{"formula": "rubidium auride", "sg": "Pm-3m", "xc": "HSE06", "computed occupied-unoccupied gap [eV]": 0.197}
{"formula": "Ge3O8Ti", "sg": "Immm", "xc": "GGA-PBE", "mean Ti–neighbor distance (6 nearest neighbors) [Å]": 1.960}